Simulation summary

[r2SCAN with HSE06 band edges] cubic Dy2O3, silver at an interstitial site (Ag_i), with the pure elements as reservoirs (remark: a lower state may be missing; the guest's 4f shell is frozen; not checked against measurements): ΔH_f (E_F = E_VBM + E_g/2) = 3.17 eV, ground-state defect charge for E_F − E_V = E_g/2 = 1 e
[rev-vdW-DF2 with HSE06 band edges] HfSiO4 (I41/amd), interstitial Mn, with the pure elements as reservoirs (remark: a lower state may be missing; not checked against measurements): ΔH_f (E_F = E_VBM + E_g/2) = 3.99 eV, ground-state defect charge for E_F − E_V = E_g/2 = 2 e
[r2SCAN with HSE06 band edges] MgO2Zn (Pmc2_1, no. 26), palladium-for-magnesium substitution (PdMg), an ordered alloy, with the pure elements as reservoirs (remark: not checked against measurements): ΔH_f (E_F = E_VBM + E_g/2) = 6.72 eV, ground-state defect charge for E_F − E_V = E_g/2 = 0.00 e
[r2SCAN with HSE06 band edges] MgSe4Zn3 (P-43m, no. 215), titanium-for-magnesium substitution (TiMg), an ordered alloy, with the pure elements as reservoirs (remark: not checked against measurements): ΔH_f (E_F = E_VBM + E_g/2) = 0.91 eV, ground-state defect charge for E_F − E_V = E_g/2 = 1 e
[r2SCAN with HSE06 band edges] Ta3N5 (Cmcm), interstitial Au, with the pure elements as reservoirs (remark: a lower state may be missing; not checked against measurements): ΔH_f (E_F = E_VBM + E_g/2) = 1.95 eV, ground-state defect charge for E_F − E_V = E_g/2 = 1 e
[rev-vdW-DF2 with HSE06 band edges] zinc-blende BP, silver-for-boron substitution (AgB), with the pure elements as reservoirs (remark: not converged with the cell's size; not checked against measurements): ΔH_f (E_F = E_VBM + E_g/2) = 5.40 eV, ground-state defect charge for E_F − E_V = E_g/2 = 0.00 e
[rev-vdW-DF2 with HSE06 band edges] zircon-type O4SiZr, arsenic at an interstitial site (As_i), with the pure elements as reservoirs (remark: a lower state may be missing; an unsure finite-size correction; the guest may have taken a host atom's site; not checked against measurements): ΔH_f (E_F = E_VBM + E_g/2) = 6.69 eV, ground-state defect charge for E_F − E_V = E_g/2 = 3 e
[rev-vdW-DF2 with HSE06 band edges] BiSbTe3 (P2/m, no. 10), phosphorus-for-bismuth substitution (PBi), an ordered alloy, with the pure elements as reservoirs (remark: an unsure finite-size correction; not checked against measurements): ΔH_f (E_F = E_VBM + E_g/2) = 1.05 eV, ground-state defect charge for E_F − E_V = E_g/2 = 0.00 e
[HSE] monoclinic As2Se3, argon at an interstitial site (Ar_i), with the pure elements as reservoirs (remark: a lower state may be missing; not checked against measurements): ΔH_f (E_F = E_VBM + E_g/2) = 2.08 eV, ground-state defect charge for E_F − E_V = E_g/2 = 0.00 e, formation energy in the 0 charge state with the Fermi level at the valence band maximum = 2.08 eV, formation energy in the -2 charge state with the Fermi level at the valence band maximum = 5.50 eV
[HSE] rhombohedral BaO3Ti, nickel-for-barium substitution (NiBa), with the pure elements as reservoirs (remark: a hybrid suits this metal reservoir poorly; not checked against measurements): ΔH_f (E_F = E_VBM + E_g/2) = 5.37 eV, ground-state defect charge for E_F − E_V = E_g/2 = 0.00 e, formation energy in the +2 charge state with the Fermi level at the valence band maximum = 3.54 eV, formation energy in the +1 charge state with the Fermi level at the valence band maximum = 3.96 eV, formation energy in the 0 charge state with the Fermi level at the valence band maximum = 5.37 eV, formation energy in the -1 charge state with the Fermi level at the valence band maximum = 8.61 eV
[HSE] sphalerite SeZn, platinum at an interstitial site (Pt_i), with the pure elements as reservoirs (remark: a lower state may be missing; a hybrid suits this metal reservoir poorly; not checked against measurements): ΔH_f (E_F = E_VBM + E_g/2) = 2.03 eV, ground-state defect charge for E_F − E_V = E_g/2 = 0.00 e, formation energy in the +2 charge state with the Fermi level at the valence band maximum = 1.07 eV, formation energy in the +1 charge state with the Fermi level at the valence band maximum = 1.47 eV, formation energy in the 0 charge state with the Fermi level at the valence band maximum = 2.03 eV
[rev-vdW-DF2 with HSE06 band edges] antiferroelectric O3PbZr, lithium-for-lead substitution (LiPb), on the 4g site with 4 O neighbours at a mean 2.50 Å, with the pure elements as reservoirs (remark: not checked against measurements): ΔH_f (E_F = E_VBM + E_g/2) = -1.19 eV, ground-state defect charge for E_F − E_V = E_g/2 = -1 e